Computed values

A neutral Co-on-La antisite in LaCoNi (P-6m2) (24-atom cell, from the pure elements) was studied in DFT (PBEsol), where its formation enthalpy equals 4.29 eV.

A neutral Au-on-Sn antisite in Au-In-Sn compound Au$_{3}$In$_{4}$Sn$_{2}$ (P$\bar{3}$m1) (36-atom cell, from the pure elements) was studied in HSE06 hybrid DFT (remark: doubtful: it includes the strain energy of another functional's geometry), where its formation enthalpy equals -0.01 eV.

A neutral Pt-site vacancy (site 2 of 3) in Pt$_{5}$Se$_{8}$Te$_{2}$ (P$\bar{3}$m1) (45-atom cell, from the pure elements) was studied in HSE06+D3(BJ) (remark: doubtful: it includes the strain energy of another functional's geometry), where its formation enthalpy equals 2.84 eV.

A neutral interstitial O atom in rubidium calcium chloride RbCa$_{2}$Cl$_{5}$ (Immm) (32-atom cell, from the pure elements) was studied in DFT (PBEsol), where its formation enthalpy equals 0.64 eV.

Within rMS-RPBEl, a neutral Zn-on-Ga antisite in V-Zn-Ga compound VZn$_{2}$Ga (P4/mmm) (32-atom cell, from the pure elements) (remark: doubtful: it includes the strain energy of another functional's geometry) is found to have a formation enthalpy of 0.24 eV.

A neutral Zn-site vacancy (site 1 of 3) in Cd$_{3}$S$_{4}$Te$_{2}$Zn$_{3}$ (Cm) (36-atom cell, from the pure elements) was studied in DFT-LDA (remark: doubtful: it includes the strain energy of another functional's geometry), where its formation enthalpy equals 2.12 eV.

A neutral Hg-site vacancy in β-silver tetraiodomercurate (35-atom cell, from the pure elements) was studied in PET-OMat-S+D3(BJ) (machine-learned potential), where its formation enthalpy equals 1.74 eV.

A neutral P-on-Sb antisite in Al$_{7}$P$_{4}$Sb$_{3}$ (R3) (42-atom cell, from the pure elements) was studied in r2SCAN meta-GGA, where its formation enthalpy equals -0.86 eV.

A neutral C vacancy (next to 4 Nb and 2 Ta) in TiNb2TaC4 (P4/mmm) (32-atom cell, from the pure elements) was studied in HSE06 hybrid DFT (remark: doubtful: it includes the strain energy of another functional's geometry), where its formation enthalpy equals 0.06 eV.

Within HSE06 hybrid DFT, a neutral Hf-on-Ca antisite (site 1 of 2) in calcium hafnium zirconium antimonide Ca$_{2}$HfZrSb$_{4}$ (P2/m) (32-atom cell, from the pure elements) (remark: doubtful: it includes the strain energy of another functional's geometry) is found to have a formation enthalpy of 1.71 eV.

Within AM05, a neutral Ti-site vacancy (14-fold site) in titanium nitride Ti$_{4}$N (Cmmm) (30-atom cell, Ti-rich) (remark: doubtful: it includes the strain energy of another functional's geometry) is found to have a formation enthalpy of 3.43 eV.

Within DFT (PBEsol), a neutral Sb-site vacancy in iron antimonide Fe$_{5}$Sb$_{4}$ (I4/m) (27-atom cell, Fe-rich) is found to have a formation enthalpy of 2.44 eV.

Within PET-OMAD-S+D3(BJ) (machine-learned potential), a neutral S-site vacancy in CdHgSSe (Pmn2$_{1}$) (32-atom cell, from the pure elements) is found to have a formation enthalpy of 1.90 eV.

Within HSE06 hybrid DFT, a neutral S-site vacancy (site 5 of 6) in S$_{6}$SeZn$_{7}$ (Cm) (28-atom cell, from the pure elements) (remark: doubtful: it includes the strain energy of another functional's geometry) is found to have a formation enthalpy of 3.89 eV.

A neutral Sn-on-Pb antisite (site 1 of 2) in lead tin sulfide Pb$_{3}$SnS$_{4}$ (Pmn2$_{1}$) (32-atom cell, from the pure elements) was studied in vdW-DF-cx (remark: doubtful: it includes the strain energy of another functional's geometry), where its formation enthalpy equals 0.23 eV.

A neutral Al-on-Hf antisite in Hf2GaAl3 (R-3m) (24-atom cell, from the pure elements) was studied in rev-vdW-DF2 (remark: doubtful: it includes the strain energy of another functional's geometry), where its formation enthalpy equals 1.71 eV.

A neutral O vacancy (site 1 of 9) in GaAlO3 (Cm) (30-atom cell, from the pure elements) was studied in HSE06 hybrid DFT, where its formation enthalpy equals 5.02 eV.

A neutral Zn-site vacancy in magnesium zinc oxide MgZnO$_{2}$ (P6$_{3}$mc) (32-atom cell, from the pure elements) was studied in r²SCAN+D3(BJ), where its formation enthalpy equals 6.42 eV.

A neutral O-site vacancy (site 2 of 2) in magnesium nickel oxide Mg$_{5}$NiO$_{6}$ (C2/m) (36-atom cell, from the pure elements) was studied in r2SCAN meta-GGA, where its formation enthalpy equals 6.58 eV.

A neutral S-site vacancy (site 3 of 6) in NbS$_{6}$Te$_{2}$W$_{3}$ (Cm) (24-atom cell, from the pure elements) was studied in HSE06+D3(BJ) (remark: doubtful: it includes the strain energy of another functional's geometry), where its formation enthalpy equals 3.52 eV.

A neutral V-on-W antisite (14-fold site) in V4W5 (I4/mmm) (27-atom cell, W-rich) was studied in r²SCAN+SOC, where its formation enthalpy equals 0.31 eV.

A neutral O vacancy (site 1 of 9) in Al2O3 (Pm) (30-atom cell, Al-rich) was studied in LAK (remark: doubtful: it includes the strain energy of another functional's geometry), where its formation enthalpy equals 1.42 eV.

A neutral N-site vacancy (site 6 of 8) in indium gallium aluminum nitride In$_{6}$GaAlN$_{8}$ (Pm) (32-atom cell, from the pure elements) was studied in PET-OMat-S (machine-learned potential), where its formation enthalpy equals 0.99 eV.

A neutral interstitial O atom in gallium aluminum arsenide Ga$_{2}$Al$_{5}$As$_{7}$ (Imm2) (28-atom cell, from the pure elements) was studied in r2SCAN meta-GGA, where its formation enthalpy equals -1.71 eV.

A neutral Ga-site vacancy (next to 1 N) in As$_{2}$Ga$_{3}$N (C222$_{1}$) (24-atom cell, from the pure elements) was studied in r2SCAN meta-GGA, where its formation enthalpy equals 2.79 eV.

A neutral Ni vacancy (site 3 of 5) in Co3Ni5 (Pmm2) (32-atom cell, Co-rich) was studied in r2SCAN meta-GGA, where its formation enthalpy equals 1.52 eV.

A neutral Ti-on-W antisite in titanium tungsten phosphide TiWP$_{2}$ (P$\bar{3}$m1) (36-atom cell, from the pure elements) was studied in r2SCAN meta-GGA, where its formation enthalpy equals -1.64 eV.

Within HSE06+D3(BJ), a neutral Se-on-Sb antisite (site 2 of 3) in Sb$_{3}$ScSe$_{6}$ (P1) (30-atom cell, from the pure elements) (remark: doubtful: it includes the strain energy of another functional's geometry) is found to have a formation enthalpy of 1.79 eV.

Within DFT (PBEsol), a neutral Al-on-vanadium antisite in V-Co-Al compound VCo$_{9}$Al$_{2}$ (P4/mmm) (48-atom cell, from the pure elements) (remark: doubtful) is found to have a formation enthalpy of 0.34 eV.

Within HSE06 hybrid DFT, a neutral N-site vacancy in calcium nitride chloride (P6$_{3}$/mmc) (32-atom cell, from the pure elements) (remark: doubtful: it includes the strain energy of another functional's geometry) is found to have a formation enthalpy of 4.32 eV.

Within SevenNet-l3i5 (machine-learned potential), a neutral interstitial H atom in LuO$_{6}$Pb$_{2}$Sb (C2/m) (30-atom cell, from the pure elements) (remark: doubtful: the cell's symmetry or starting geometry may have kept it from a lower structure) is found to have a formation enthalpy of 2.17 eV.

Within SevenNet-l3i5 (machine-learned potential), a neutral Cr vacancy in C15 ZrCr2 (Fd-3m) (24-atom cell, Cr-rich) is found to have a formation enthalpy of 1.99 eV.